With TPSS, we obtain for Au4Ga3Sn3 [P3m1] (remark: doubtful) a density of electronic states g(E) within roughly 0.4 eV on either side of the Fermi level of 0.356 states/eV per atom.

Calculations on a neutral Ni antisite on the Mg site (14-fold site) in rhombohedral In₂Mg₃Ni₂ [R-3m, #166] (28 atoms per supercell) with vdW-DF-C09 yield a density of electronic states g(E) within roughly 0.4 eV on either side of the Fermi level of 0.384 states/eV per atom.

With LAK, we obtain for tetragonal As₄IrNi₃Y₂ [P-4m2, #115] a density of electronic states g(E) within roughly 0.4 eV on either side of the Fermi level of 0.462 states/eV per atom.

Calculations on a neutral Ge monovacancy (site 2 of 7) in rhombohedral C₃Ge₇Si₄ [R3m, #160] (42 atoms per supercell) with PBEsol yield a density of electronic states g(E) within roughly 0.4 eV on either side of the Fermi level of 0.157 states/eV per atom.

With r2SCAN+SOC, we obtain for monoclinic Ag₂Au₅Mg [C2/m, #12] a density of electronic states g(E) within roughly 0.4 eV on either side of the Fermi level of 0.278 states/eV per atom.

With HSE06, we obtain for monoclinic Ga₄Pd₄Y₃ [C2/m, #12] a density of electronic states g(E) within roughly 0.4 eV on either side of the Fermi level of 0.442 states/eV per atom.

With MS-PBEl, we obtain for orthorhombic Ca₂PdRhSn₄ [Amm2, #38] a density of electronic states g(E) within roughly 0.4 eV on either side of the Fermi level of 0.370 states/eV per atom.

With HSEsol, we obtain for substitutional Ag on the Pt site in cubic PtRh₇ [Fm-3m, #225] (substitution level 1/4) a density of electronic states g(E) within roughly 0.4 eV on either side of the Fermi level of 0.899 states/eV per atom.

Calculations on neutral interstitial Cu in orthorhombic Cu₂Ga₉Sc₃ [Immm, #71] (42 atoms per supercell) with HISS yield a density of electronic states g(E) within roughly 0.4 eV on either side of the Fermi level of 0.247 states/eV per atom.

With PBEsol, we obtain for a neutral Pd interstitial in Pd6S [P-31c] (42-atom cell) a density of electronic states g(E) within roughly 0.4 eV on either side of the Fermi level of 0.694 states/eV per atom.

Calculations on tetragonal C₂SiTa [P-4m2, #115] with r2SCAN-L yield a density of electronic states g(E) within roughly 0.4 eV on either side of the Fermi level of 0.269 states/eV per atom.

Calculations on hexagonal GaPtSr [P6₃/mmc, #194] with HSE06 yield a density of electronic states g(E) within roughly 0.4 eV on either side of the Fermi level of 0.489 states/eV per atom.

Calculations on VCrPt2 [P4/mmm] with LDA (remark: doubtful) yield a density of electronic states g(E) within roughly 0.4 eV on either side of the Fermi level of 0.819 states/eV per atom, a spin polarization near the Fermi level of -1.64 %, a largest atomic spin magnetic moment of 1.529 μB and a formation energy referenced to the P4/mmm phases of VPt and CrPt of -40.20 meV per atom.

Calculations on orthorhombic GeSnTe₃ [Ima2, #46] with TASK yield a density of electronic states g(E) within roughly 0.4 eV on either side of the Fermi level of 0.302 states/eV per atom.

With HSE06, we obtain for substitutional Cd on the Al site (10-fold site) in orthorhombic Al₂Pd [Pnma, #62] (substitution level 1/16) a density of electronic states g(E) within roughly 0.4 eV on either side of the Fermi level of 0.136 states/eV per atom.

With HSE06, we obtain for cubic ordered Hf₀.₅Zr₀.₅Zn₂ [F-43m, #216] a density of electronic states g(E) within roughly 0.4 eV on either side of the Fermi level of 0.846 states/eV per atom.

Calculations on a neutral Ni antisite on the S site (next to 4 Co) in rhombohedral Co₄NiS₈V [R3m, #160] (28 atoms per supercell) with PBEsol yield a density of electronic states g(E) within roughly 0.4 eV on either side of the Fermi level of 0.548 states/eV per atom, a spin polarization near the Fermi level of -23.88 %, a net magnetic moment of the simulation cell (spin only) of 4.339 μB and a largest atomic spin magnetic moment of 1.349 μB.

Calculations on orthorhombic AlCa₅Ga₂ [Fmmm, #69] with rev-vdW-DF2 yield a density of electronic states g(E) within roughly 0.4 eV on either side of the Fermi level of 0.848 states/eV per atom.

Calculations on a neutral Pd monovacancy (next to 2 Ca and 10 Pd) in cubic CaPd₇ [Fm-3m, #225] (32 atoms per supercell) with PBEsol yield a density of electronic states g(E) within roughly 0.4 eV on either side of the Fermi level of 1.131 states/eV per atom.

With PBEsol, we obtain for a neutral Ni monovacancy (site 4 of 4) in tetragonal Hf₂Ni₉Pd [P4/mmm, #123] (48 atoms per supercell) a density of electronic states g(E) within roughly 0.4 eV on either side of the Fermi level of 1.070 states/eV per atom, a spin polarization near the Fermi level of -13.20 %, a net magnetic moment of the simulation cell (spin only) of 3.513 μB and a largest atomic spin magnetic moment of 0.314 μB.

Calculations on a neutral Cr monovacancy in orthorhombic Al₄CrHf [Pmma, #51] (24 atoms per supercell) with PBEsol yield a density of electronic states g(E) within roughly 0.4 eV on either side of the Fermi level of 0.587 states/eV per atom, a spin polarization near the Fermi level of -2.62 %, a net magnetic moment of the simulation cell (spin only) of 2.057 μB and a largest atomic spin magnetic moment of 1.012 μB.

Calculations on monoclinic Co₄Fe₄Mn₂PdPt [C2/m, #12] with r²SCAN yield a density of electronic states g(E) within roughly 0.4 eV on either side of the Fermi level of 0.502 states/eV per atom, a spin polarization near the Fermi level of -45.97 %, a largest atomic spin magnetic moment of 3.824 μB and a formation energy referenced to the Cmmm phases of MnFe₂PtCo₂ and MnFe₂PdCo₂ of -2.858 meV per atom.

Calculations on substitutional Ge on the Al site in hexagonal Al₂Pt₄ScY [P-6m2, #187] (substitution level 1/8) with HSE06 yield a density of electronic states g(E) within roughly 0.4 eV on either side of the Fermi level of 0.415 states/eV per atom.

Calculations on substitutional Cu on the Zn site (8-fold site) in orthorhombic Ca₅Zn₃ [Fmmm, #69] (substitution level 1/12) with LDA yield a density of electronic states g(E) within roughly 0.4 eV on either side of the Fermi level of 0.906 states/eV per atom.